Calculated properties

1. trigonal Al₂NP [No. 156], (11-20) surface, 8.7 Å slab: DFT (PBE) IP 5.1 eV
2. Ga₆Se₅Te, two-dimensional structure: revPBE (remark: doubtful) IP 5.4 eV
3. tetragonal BiGa₂Se₄ [No. 126], Al(Ga) center (site 1 of 2), substitution level 1/8: DFT (PBEsol) substitutional energy -0.7 eV
4. hexagonal Ag₃Pd [No. 187], (11-20) surface, 4.2 Å slab: r2SCAN meta-GGA average DOS within approximately ±0.2 eV of the Fermi level 0.418 states/eV per atom
5. rhombohedral diarsenic triselenide [No. 166], two-dimensional structure, 3 ML: DFT-LDA calculated bandgap energy 0.3 eV; vs experimental value: bulk As2Se3 (amorphous): optical gap = 1.73 eV (300 K, bulk glass)
6. Li2AuCd [Fm-3m], neutral Cd-on-Au antisite, 32-atom cell, from the pure elements: LAK defect formation enthalpy ΔH_f 0.9 eV
7. orthorhombic hafnium titanate [No. 47]: DFT (PBEsol) cell volume per atom 11 A^3/atom
8. monoclinic NbS₈Ta₃ [No. 8], V(Ta)⁰ center (site 1 of 2), supercell of 24 atoms: PBE+D3(BJ) average nearest-neighbor outward relaxation at the defect site 0.027 Å, maximum host-atom displacement 0.095 Å
9. monoclinic GaInN₂ [No. 8], V(N)⁰ center (site 6 of 6), supercell of 36 atoms: r2SCAN meta-GGA average nearest-neighbor outward relaxation at the defect site -0.028 Å, maximum host-atom displacement 0.286 Å
10. rhombohedral AlAsBBi [No. 160], (11-20) surface, 5.9 Å slab: PBE+D4 (remark: doubtful: the gap is so narrow that the bands may be crossed or inverted) calculated direct gap E_g,dir 0.212 eV
11. orthorhombic AlAsGaP [No. 25], V(As)⁰ center, supercell of 32 atoms: r2SCAN meta-GGA net spin magnetic moment per cell 0.930 Bohr magnetons, largest atomic spin magnetic moment 0.058 Bohr magnetons
12. trigonal C₆Si₅Sn [No. 156], V(Sn)⁰ center, supercell of 48 atoms: DFT (PBEsol) average nearest-neighbor outward relaxation at the defect site -0.062 Å, maximum host-atom displacement 0.166 Å
13. Ga2AlInO6 [R3]: DFT (PBEsol) cell volume per atom 10 A^3/atom
14. monoclinic GeHf₃N₈Sn₂ [No. 6]: r2SCAN meta-GGA electron band mass 0.34 m_e
15. PdAs2 [Pa-3], neutral Pd interstitial, 24-atom cell: DFT (PBE) average DOS within approximately ±0.4 eV of the Fermi level 0.355 states/eV per atom
16. ilmenite lithium metaniobate, Pb(Li) center, substitution level 1/8: DFT-LDA net spin magnetic moment per cell 0.994 Bohr magnetons, largest atomic spin magnetic moment 0.312 Bohr magnetons